DFT results

crystal	space group	system	theory	remark	result
a-HfO2 slab with 6.7 surface OH per nm²	-	tricarbonyl(trimethylenemethane)ruthenium adsorbed on a full inhibitor layer of butylphosphonic acid (bound by BuPO3H2 + OH* → PC4H10O3* + H2O; 3.3 per nm²), less one molecule per cell,, supercell area of 1.19 nm²	rev-vdW-DF2//r2SCAN+rVV10	not checked against measurements; one patch of a glass that a learned potential made	adsorption energy of the intact molecule, negative when bound -0.76 eV
gaseous SiH2(CH3)2	-	10 Pa in N2 carrier gas at 100 Pa	unimolecular rate theory on CCSD(T)//PBE0-D3(BJ)	the same calculation in ωB97M-V missed its lab check on main-group rates; faster routes may be missing	log10(k_tot/s⁻¹) for one-step unimolecular decomposition at 100 °C -25.5; log10(k_tot/s⁻¹) for one-step unimolecular decomposition at 200 °C -17.2; log10(k_tot/s⁻¹) for one-step unimolecular decomposition at 300 °C -11.8; log10(k_tot/s⁻¹) for one-step unimolecular decomposition at 400 °C -8.0; temperature giving a total first-order rate constant of 0.01 s⁻¹ for one-step unimolecular decomposition 645 °C
*CH3CH(CH3)NCH2 → *CH3CH(CH3)NCH + *H over Ni(111)	-	-	optB88-vdW//rev-vdW-DF2	the same calculation in rev-vdW-DF2 missed its lab check	activation energy (Ea) relative to the adsorbed reactant state 0.32 eV; ETS − E(gas-phase reactant) -1.17 eV
Si(CH3)3(N(CH3)2) + SiH2Cl2 → SiCl(CH3)2(N(CH3)2) + SiH2ClCH3 (gas phase, ligand exchange)	-	-	PW6B95-D3(BJ)//ωB97X-D3(BJ)	not checked against measurements	singlet TS enthalpy relative to isolated reactants (T = 298 K) 168.4 kJ/mol
O–Y pair (neutral atoms, isolated)	-	lowest-energy state found, with respect to the isolated atoms	scalar-relativistic LDA	not checked against measurements	pair potential V(r) at r = 0.15 Å 10294.6 eV; pair potential V(r) at r = 0.2 Å 6026.6 eV; pair potential V(r) at r = 0.25 Å 3846.1 eV; pair potential V(r) at r = 0.3 Å 2532.1 eV; pair potential V(r) at r = 0.35 Å 1723.0 eV; pair potential V(r) at r = 0.4 Å 1211.1 eV
fivefold-coordinated site on the α-AlF3 (01-12) surface	-	ligand transfer F* + SiHCl(CH3)2 → Cl* + SiHF(CH3)2, which hands Cl to a top Al atom (originally bonded to 5 F), cell area 1.92 nm²	HSE06-D3(BJ)//r2SCAN+rVV10	not checked against measurements	ΔE_ads before reaction (negative if bound) -1.04 eV; energy of the adsorbed products relative to the separated reactants, before desorption -0.85 eV
gaseous OsOCl3	-	name: trichlorooxoosmium	ωB97M-V//ωB97X-D3(BJ)	-	ground-state multiplicity 2
amorphous phase of In-Ga-Zn-O with 2:1:2 cation stoichiometry	-	O atom (neighbours Ga at 1.86 Å (which has 5 O), Zn at 1.96 Å (4 O), In at 2.02 Å (5 O); 2.5 Å from the defect) at interstitial H (charge -1; as H on metal; nearest metals Zn at 1.7 Å, Zn at 1.7 Å, In at 2.7 Å, In at 3.2 Å and Zn at 3.4 Å)	HSE06 on r2SCAN geometries	such values missed their lab check; a learned potential made the glass; usually not the lowest form at this charge	¹⁷O quadrupolar coupling constant C_Q 3.74 MHz; electric-field-gradient (EFG) asymmetry η 0.20
elementary step cyclo[C(CH2CH3)(SiH2)CHCHCHCH]* → C5H4Et* + SiH2* on the silicon-terminated CoSi2(111) surface	-	-	harmonic transition-state theory on r2SCAN+rVV10//rev-vdW-DF2	the same calculation in rev-vdW-DF2 missed its lab check on barriers	decadic logarithm of the forward rate coefficient in s⁻¹ at 200 °C 8.3; decadic logarithm of the forward rate coefficient in s⁻¹ at 300 °C 9.1; decadic logarithm of the forward rate coefficient in s⁻¹ at 400 °C 9.7; lg(k_rev/s⁻¹) at 300 °C, site-normalised, unit coverages 4.0
interstitially incorporated Zn in amorphous AlN	-	total charge 0, sample mean over the set of cells	r²SCAN	a learned potential made the glass; charge or spin leaves the guest in some cells	Q_Bader(Zn) at the saddle point of the migration path 1.02 e; total spin moment at the transition state (TS) of the hop 0 Bohr magnetons; first-neighbor distance of Zn at the saddle point for migration 1.87 Å; glass strain energy at the top of the migration barrier 7.28 eV
Gd-doped wurtzite Al0.75Sc0.25N with Gd on 12.5% of cation sites	-	fully relaxed, single Al30Sc12Gd6N48 SQS	HSE	-	static dielectric tensor component ε11 = ε22 at constant strain (3 ∥ c) 9.97; ε33^S (static) 14.11
NiSi	Pnma	freestanding 0.84 nm thick membrane with (001) surface orientation, made, 12 atomic layers thick, terminated on each side by Si 0.59 Å above the next Ni plane before relaxation, ordered top-side O adsorption at 5.9×10¹⁴ atoms/cm²	PBEsol on rescaled r2SCAN geometries	not checked against measurements	oxygen adsorption energy ΔE_ads per adatom (referenced to ½ O2, negative if favorable, without zero-point correction) -2.99 eV
Ge	-	Au at a substitutional site, total spin moment of 1 μB in the 0 charge state and 0 μB in the -1 charge state	HISS	the spin is unsure	configuration-coordinate difference ΔQ between the q = 0 and q = -1 equilibrium geometries 2.49 amu^½ Å; maximum displacement of any atom between the q = 0 and q = -1 geometries 0.09 Å
amorphous SiO2 slab terminated with OH at an areal density of 4.1 nm⁻²	-	etch step (*O)Si(OH)3 + H2O(g) → *OH + Si(OH)4(g) (H2O breaking the last Si-O back bond, with a neighbouring group of the surface as the proton's relay; once the site has reacted with 2 H2O), Si site with initial Si-O bond lengths of 1.62, 1.63, 1.63 and 1.63 Å, cleavage of the 1.63 Å bond, 1.45 nm² surface cell	transition-state theory on r2SCAN+rVV10	this method missed its lab check on barriers; one patch of a glass that a learned potential made; one site of one small amorphous model; the surface is metastable, as it has a lower form	base-10 logarithm of the reaction rate in s⁻¹ per unoccupied site, starting from the gaseous reactant at 1 Torr and 250 °C -8.1; base-10 logarithm of the reaction rate in s⁻¹ per unoccupied site, starting from the gaseous reactant at 1 Torr and 600 °C -4.7; log₁₀ of the surface reaction rate constant k (s⁻¹) from the adsorbed state at 25 °C -15.4; log₁₀ of the surface reaction rate constant k (s⁻¹) from the adsorbed state at 250 °C -4.1; log₁₀ of the surface reaction rate constant k (s⁻¹) from the adsorbed state at 600 °C 1.8
dissociation of protonated C7H5NO4 in water (C7H6NO4⁺ ⇌ C7H5NO4 + H⁺)	-	ligand, in any protonation state: dipicolinate	ωB97M-V/SMD//B3LYP-D4 with 12 explicit outer waters plus a DLPNO-CCSD(T) correction found without them	the method's mean absolute error on like measurements is 1.0 log units	acid ionization constant (pK_a) at 25 °C -0.2
(100)-(2×1) Si0.5Ge0.5 with one H on each dimer atom	-	etch step H(g) → H (on the site's own Si), with the surface's Ge-Si parted (the first reaction of H• near the Si-Ge dimer bond of (*Ge)(*GeH)(*Si)SiH), 1.22 nm² cell, Si site starting with bonds of 1.49 Å to H, 2.36 Å to another Si, and 2.40 and 2.45 Å to Ge	HSE06-D3(BJ)//r2SCAN+rVV10 with a ωB97M-V cluster correction	not checked against measurements; one random arrangement of the alloy	reaction energy relative to the separated reactants -1.12 eV
one Pb atom on free-standing graphene with a divacancy whose 4 rim atoms each carry one H	-	-	RPBE on r2SCAN+rVV10 geometries	not checked against measurements	barrier to cross the sheet from its landing position 3.47 eV; out-of-plane migration barrier through the layer, starting at the deepest site 3.54 eV
K–Ir pair (neutral atoms, isolated)	-	head-on approach along the lowest potential curve found, at the stated c.m. energy	scalar-relativistic CCSD(T)	not checked against measurements; lacks spin-orbit coupling, which matters here	apsis of the collision at 1 eV 1.933 Å; apsis of the collision at 3 eV 1.765 Å; apsis of the collision at 10 eV 1.549 Å; apsis of the collision at 30 eV 1.331 Å; apsis of the collision at 100 eV 1.072 Å
a-GaZnO (Ga:Zn = 1:2)	-	Ga atom (neighbours O at 1.82, 1.83, 1.87 and 1.90 Å; nearest metal Zn at 3.03 Å; 4.18 Å from the defect) at interstitial H (charge 0; as H on metal; nearest metals Zn at 1.7 Å, Ga at 1.9 Å, Ga at 2.7 Å, Zn at 2.9 Å and Ga at 2.9 Å)	LAK on r2SCAN geometries	a learned potential made the glass; the structure isn't a minimum in HSE06; the isotropic part lacks core polarization; this form is never the stable one in HSE06	⁶⁹Ga Fermi-contact hyperfine constant 22.0 MHz; ⁶⁹Ga principal HFCC (smallest in magnitude) 17.8 MHz; ⁶⁹Ga hyperfine principal value (intermediate in magnitude) 18.2 MHz; ⁶⁹Ga hyperfine tensor eigenvalue of greatest magnitude 29.9 MHz
Si	-	Pt at a substitutional site complexed with B at a substitutional site, charge 0, spin 1/2, about C3v symmetry, nucleus: Si with 4 Si at 2.35 to 2.37 Å, 6.14 Å from the atom with the most spin, mean of 3 alike	HSE	the isotropic part lacks core polarization	smallest-magnitude principal value of the ²⁹Si hyperfine tensor -17.1 MHz; ²⁹Si principal hyperfine coupling constant (intermediate in magnitude) -17.6 MHz; ²⁹Si A-tensor eigenvalue of greatest magnitude -31.2 MHz
orthorhombic GeSe	-	H dopant on a Se site	HSE	-	nearest-neighbor H-Ge distance (charge state +1) 1.76 Å; H dopant offset from the lattice site at q = +1 0.99 Å; nearest-neighbor H-Ge distance (charge state -1) 1.66 Å; H dopant offset from the lattice site at q = -1 1.25 Å
a-TiO2 slab with 4.1 surface OH per nm²	-	reaction O-H* + Hf(NMe2)4 → O-Hf(NMe2)3* + HNMe2 (Hf(NMe2)4 = tetrakis(dimethylamido)hafnium) at a full inhibitor layer of butylphosphonic acid (bound by BuPO3H2 + OH* → PC4H10O3* + H2O; 3.4 per nm²), less one molecule per cell,, supercell area of 1.46 nm²	rev-vdW-DF2//r2SCAN+rVV10	not checked against measurements; one patch of a glass that a learned potential made; the reference layer relaxed to a lower form; the separated products may be too high	reaction energy including product desorption, relative to the separated reactants 1.00 eV
bare W(110)	-	Hf(NO3)4 adsorbed on a full inhibitor layer of acetylacetone (enol) (bound by Hacac → C5H7O2* + ½ H2; 2.7 per nm²), 1.48 nm² cell	transition-state theory on rev-vdW-DF2//r2SCAN+rVV10	not checked against measurements; with estimated vibrations	Arrhenius E_des for intact molecular desorption at 250 °C 0.62 eV; lg(k_des/s⁻¹), molecular desorption, T = 150 °C 10.3; lg(k_des/s⁻¹), molecular desorption, T = 250 °C 11.7; lg(k_des/s⁻¹), molecular desorption, T = 350 °C 12.6
the gas-phase dissociation InMe2(CH2Ph)⁻ → InMe2⁻ + CH2Ph	-	-	ωB97M-V//ωB97X-D3(BJ)	not checked against measurements	dissociation energy D_0 1.60 eV
amorphous In-Zn oxide (In:Zn = 1:3)	-	Zn atom (neighbours O at 1.91, 1.97, 2.04 and 2.41 Å; H at 1.81 Å; nearest metal Zn at 2.83 Å; 1.81 Å from the defect) at an O vacancy holding two H (charge +1; as two H on metals; the missing O was bonded to 1 In and 3 Zn; nearest metals In at 1.9 Å, Zn at 2.1 Å, Zn at 2.2 Å, Zn at 2.4 Å and In at 3.3 Å)	HSE06 on r2SCAN geometries	a learned potential made the glass; the structure isn't a minimum in HSE06; the isotropic part lacks core polarization; this form is never the stable one in HSE06	A_iso(⁶⁷Zn) -61.1 MHz; ⁶⁷Zn hyperfine tensor eigenvalue closest to zero -49.8 MHz; ⁶⁷Zn hyperfine principal value (intermediate in magnitude) -60.1 MHz; principal ⁶⁷Zn hyperfine coupling constant of largest magnitude -73.5 MHz
dissociative electron attachment to gas-phase ReO2Cl2 yielding Cl⁻ and ReO2Cl	-	-	CCSD(T)//ωB97X-D3(BJ)	not checked against measurements; some of this molecule's thresholds have a large triples correction	thermochemical threshold at 0 K -0.44 eV
O interstitial in 2:1:1 (In:Ga:Zn) amorphous In-Ga-Zn oxide	-	at a site where it rests at charge 0 as a peroxide ion, with O bonded to In at 2.25 Å, In at 2.30 Å, In at 2.63 Å, and O bonded to In at 2.18 Å, In at 2.29 Å, In at 2.30 Å	HISS	a learned potential made the glass; not checked against measurements, and a related check on crystals missed; one site in one model; includes a lasting rearrangement of the glass	(0/-2) charge transition level below the CBM 1.48 eV; (0/-2) charge transition level above the VBM 1.68 eV
bulk GaAs (F-43m) in which 1.56% of the gallium sites are occupied by beryllium (impurity density 3.4×10²⁰ cm⁻³)	-	neutral dopants in a periodic supercell, undoped r2SCAN lattice parameters, without SOC	TASK on r2SCAN geometries	not checked against measurements	computed forbidden energy gap of the dopant-free host 1.543 eV
*AlFI3 → *AlFI2 + *I on Al3Ti(110) (Al-terminated)	-	-	r2SCAN+rVV10//rev-vdW-DF2	this method puts whole depositions too far uphill	ΔE of reaction with adsorbates at infinite separation -0.93 eV
SiF3N(CH3)2* on Co/Si-terminated CoSi(100)	-	-	rev-vdW-DF2	this method missed its lab check on binding energies	Gibbs adsorption energy within the harmonic approximation at 200 °C and 10 Pa 0.53 eV; Gibbs adsorption energy within the harmonic approximation at 300 °C and 10 Pa 0.81 eV; Gibbs adsorption energy within the harmonic approximation at 400 °C and 10 Pa 1.09 eV
bare Co(0001) slab	-	reaction Hf(NMe2)4 → C8H23HfN4* + H* (by C-H scission; Hf(NMe2)4 = tetrakis(dimethylamido)hafnium) at a full inhibitor layer of acetylacetone (enol) (bound by Hacac → C5H7O2* + ½ H2; 2.7 per nm²), less one molecule per cell,, supercell area of 1.47 nm²	optB88-vdW//r2SCAN+rVV10	not checked against measurements	apparent activation energy relative to the separated reactants -0.47 eV; activation barrier relative to the adsorbed state 0.25 eV; adsorbed-product state energy with respect to the isolated reactants -1.01 eV
Mo(110) (clean surface)	-	Cl atom (bonded to Al, and to Mo of the surface) of intact adsorbed AlMe2Cl, adsorbed at a surface density of 0.89 × 10¹⁴ per cm²	RPBE ΔSCF on r2SCAN+rVV10 geometries	its lab check passed, but had no case like this; at best metastable, as a reacted form is lower	Cl 2p3/2 binding energy (referenced to the Fermi level, calibrated to one measured line) 199.02 eV